Within r2SCAN+rVV10, RuMnSe2 (space group P-4m2, No. 115) is found to have a shear modulus of 24.6 GPa, a Young's modulus of 60.3 GPa, a Poisson ratio of 0.23, a density of 6.38 g/cm³, a hydrostatic bulk modulus of 31.8 GPa and a universal anisotropy index of 2.1. cubic manganese hexafluorozirconate was studied in r2SCAN+U, where its field gradient Vzz (Mn) equals 0.00 ×10²¹ V/m², its field gradient Vzz (Zr) equals -0.005 ×10²¹ V/m², its field gradient's asymmetry (Zr) equals 0.00, its quadrupole coupling size (Zr) equals 0.022 MHz, its highest NQR line (Zr) equals 0.007 MHz and its field gradient Vzz (F) equals 6.14 ×10²¹ V/m².